Simulation summary

formula; space group; case; method; remark; result
ordered Sn₀.₅Ge₀.₅O₂; Cmmm; (100)-oriented surface, 9.7 Å thick layer; HSE06@PBE; -; ionization potential 9.11 eV
H₂NbSc; Pmmm; -; DFT-PBE; -; "lattice constant a 3.069 Å; lattice constant b 3.089 Å; lattice constant c 4.916 Å"
La₄N₂S₃; Pnnm; -; PET-OMAD-S (machine-learned potential); doubtful: it relaxed to a cell whose proportions differ from the given one's by over 8%; formation energy -1.77 eV/atom
ordered Ta₀.₅Nb₀.₅N; Imm2; -; SevenNet-l3i5 (machine-learned potential); -; bulk modulus 334 GPa
GaLi₂Rh; F4̄3m; Ir dopant on a Rh site (Ir_Rh), site fraction 1/8; DFT-PBEsol; -; density of states within about 0.4 eV of the Fermi level 0.325 states/eV per atom
β-Ga₂O₃; C2/m; (001)-oriented surface, 22.6 Å thick layer; DFT-r2SCAN; -; ionization potential 7.06 eV
CoMnP₂; Pmn2₁; (010)-oriented surface, 5.1 Å thick layer; DFT-PBEsol; doubtful; work function 4.95 eV
CZr; -; thin film exposing the (001) face, thickness ≈ 9 Å, Ta substituted for the outermost Zr; DFT-PBE; -; "mean distance to the nearest neighbour 2.194 Å; height between the outermost atoms 6.932 Å; distance from a replaced site to the nearest atom of the rest of the film 2.043 Å"
GaSb; -; thin film exposing the (110) face, thickness ≈ 11 Å, P substituted for the outermost Sb; HSE06@PBE; -; ionization potential 5.03 eV
CdHg2SeTe2; P3m1; (11-20) surface, 6.9 Å film; r2SCAN+rVV10; -; electron affinity 4.08 eV
ordered BiSbSe₁.₅Te₁.₅; Cm; -; SevenNet-l3i5+D3(BJ) (machine-learned potential); -; "shear modulus (Hill average) 15.46 GPa; Young's modulus (Hill average) 40.83 GPa; Poisson's ratio (Hill average) 0.321"
PbGe7; P3m1; neutral F interstitial, 32-atom cell, Ge-rich; DFT-PBE; -; formation energy -2.27 eV
B₂Mn; P6/mmm; Zr dopant on a Mn site (Zr_Mn), site fraction 1/8; DFT-PBE; -; "density of states within about 0.4 eV of the Fermi level 0.334 states/eV per atom; spin polarisation near the Fermi level -5.35 %; net spin moment of the cell 2.76 μB; largest spin moment on one atom 2.288 μB"
BiSbTe3; P21/m; sheet, 2 layers; RPBE+D3; -; ionization potential 4.77 eV
wurtzite ZnS; P63mc; neutral Zn vacancy, under -1% of biaxial strain in the (0001) plane, 36-atom cell; DFT-PBE; doubtful; "net spin moment of the cell 0.478 μB; largest spin moment on one atom 0.052 μB"
GeN₄Si₂; P1; neutral missing N atom (v_N) (site 8 of 16), periodic cell with 28 atoms; PBE+D3(BJ); -; "net spin moment of the cell 1 μB; largest spin moment on one atom 0.068 μB"
ordered In₀.₅Ga₀.₂₅Al₀.₂₅N; P3m1; (112̄0)-oriented surface, 6.7 Å thick layer; DFT-PBE; -; surface energy 1.25 J/m2
Hf3SSe5; R3; -; HSE06@PBE; -; theoretical band gap 1.36 eV
B20 AlPt; P2₁3; (001)-oriented surface, 4.9 Å thick layer; DFT (LDA); -; density of states within about 0.2 eV of the Fermi level 0.532 states/eV per atom
Al₃As₂Bi; I4̄m2; (100)-oriented surface, 8.3 Å thick layer; DFT-PBEsol; -; surface energy 0.61 J/m2
ordered Mg₀.₅Cd₀.₅; Pmma; -; DFT-PBE; doubtful; mean Fermi velocity 9.039 10⁵ m/s
Sc2GaN3; P-3m1; neutral Ga vacancy, 24-atom cell; RPBE; doubtful; "net spin moment of the cell 0.162 μB; largest spin moment on one atom 0.024 μB"
Ag₅Li₂; C2/m; -; PET-OMAD-S (machine-learned potential); -; lowest optical phonon at the zone centre (negative if imaginary) 65.29 cm⁻¹
NiZr₂; I4/mcm; (101)-oriented surface, 8.0 Å thick layer; DFT-r2SCAN; -; density of states within about 0.2 eV of the Fermi level 1.097 states/eV per atom